Simulation summary

Within r²SCAN+rVV10, I4mm Pb2ZrTiO6(100) [perovskite (110)] on Cmcm InBr(110) is found to have an ideal work of separation of 0.52 J/m² and an interfacial dipole shift of -2.16 eV.

Within r2SCAN, ruthenium on top of Ga2AsSb(110) is found to have a γ_int of 0.86 J/m².